First-principles data

Task: estimate the PBE result for a neutral Al vacancy (site 2 of 4) in TiTaAl4 in Amm2 (36-atom cell).
Answer: mean radial shift ⟨Δr⟩ of the defect's first neighbours (negative if inward) -0.036 Å and maximum displacement of a host atom from its unrelaxed position 0.110 Å

Task: estimate the PBEsol result for a neutral Ni-site vacancy in Ni2LuSi2 in I4/mmm ((001)-oriented, in-plane biaxial strain of -1%, supercell size 25 atoms).
Answer: mean radial shift ⟨Δr⟩ of the defect's first neighbours (negative if inward) -0.199 Å and maximum displacement of a host atom from its unrelaxed position 0.200 Å

Task: estimate the PBEsol result for a neutral Si-site vacancy in TaSiAs in P4/nmm (24-site supercell).
Answer: mean radial shift ⟨Δr⟩ of the defect's first neighbours (negative if inward) -0.028 Å and maximum displacement of a host atom from its unrelaxed position 0.094 Å

Q: What does r²SCAN give for a neutral Sr-site vacancy in Ag2Sr in Imma (24-site supercell)?
A: The mean radial shift ⟨Δr⟩ of the defect's first neighbours (negative if inward) is -0.029 Å and the maximum displacement of a host atom from its unrelaxed position is 0.130 Å.

Q: What does r²SCAN give for a neutral Se vacancy (site 3 of 3) in Cd2Zn2SSe3 in Pm (32-atom cell)?
A: The mean radial shift ⟨Δr⟩ of the defect's first neighbours (negative if inward) is -0.068 Å and the maximum displacement of a host atom from its unrelaxed position is 0.967 Å.

Q: What does r2SCAN+D3(BJ) give for a neutral Se vacancy (site 4 of 7) in W2Mo2SSe7 in Pm (24-atom cell)?
A: The mean radial shift ⟨Δr⟩ of the defect's first neighbours (negative if inward) is -0.066 Å and the maximum displacement of a host atom from its unrelaxed position is 0.081 Å.

Q: What does PBE+D3(BJ) give for a neutral I-site vacancy (next to 1 Au and 2 Li) in Au2AgLiI8 in P-1 (24-site supercell)?
A: The mean radial shift ⟨Δr⟩ of the defect's first neighbours (negative if inward) is 0.239 Å and the maximum displacement of a host atom from its unrelaxed position is 0.444 Å.

Task: estimate the PBEsol result for a neutral Pd-site vacancy in NiPdCo in P3m1 (27-site supercell).
Answer: mean radial shift ⟨Δr⟩ of the defect's first neighbours (negative if inward) -0.032 Å and maximum displacement of a host atom from its unrelaxed position 0.058 Å